CaHfN₂ (calcium hafnium nitride) (No. 129) / DFT-HSE06 / calculated min. direct gap 2.893 eV / hole effective mass (harmonic mean over directions) 0.618 mₑ / polycrystalline shear modulus in the Voigt-Reuss-Hill approximation 36.11 GPa / E_Hill 98.99 GPa / elastic stiffness c11 151.1 GPa / elastic stiffness c12 137.3 GPa
BrH₃K₄ (No. 47) / DFT-PBEsol / electron band mass 0.50 mₑ